Computed values

bare NiSi(010), in the setting Pnma, whose b is the shortest axis, C atom (bonded to 3 H and Al; one of 2 alike) of intact adsorbed AlHMe2, coverage 0.89 per nm² by PBEsol ΔSCF on r2SCAN+rVV10 geometries (remark: its lab check passed, but had no case like this; the thin slab distorts; the surface is metastable, as it has a lower form; partly dissociated, with a bond stretched by over 18%; at best metastable, as a reacted form is lower) → binding energy of the C 1s photoemission line (zero at the Fermi level, calibrated using one measured line) 283.28 eV
subsurface F_i at the Ni-terminated δ-Ni₂Si(100) surface, axis convention b < a < c, 5.7 F atoms per nm² (3 per cell), most weakly bound atom in the most stable site within the top 2.15 Å below the surface, other atoms of the layer left on the surface by BEEF-vdW on rescaled rev-vdW-DF2 geometries (remark: the same calculation in rev-vdW-DF2 missed its lab check on pure metals) → energy relative to the adsorbed state F* 2.95 eV
clean InP(111)A-2×2, reaction Si2H6(g) → SiH3* + SiH3* (dissociative adsorption; SiH3 goes to the In atom and SiH3 to the P atom) at two bonded surface atoms (bare In and bare P), 1.80 nm² cell by HSE06-D3(BJ)//r2SCAN+rVV10 (remark: not checked against measurements) → precursor-state adsorption energy before reaction (negative = bound) -0.57 eV, reaction energy relative to the separated reactants -0.75 eV
HfO2 (Pca21), Sc on Hf's site next to Ta on Hf's site, charge -1, spin 1/2, about C1 symmetry, nucleus: Hf with 7 O at 2.04 to 2.25 Å, 3.51 Å from the atom with the most spin by PBEsol on HSE06 geometries (remark: hardly checked against measurements for such a metal; the electron may be partly the host's own; the isotropic part lacks core polarization) → isotropic hyperfine coupling constant of ¹⁷⁷Hf 8.00 MHz, ¹⁷⁷Hf anisotropic hyperfine parameter b (A∥ = a + 2b) -0.27 MHz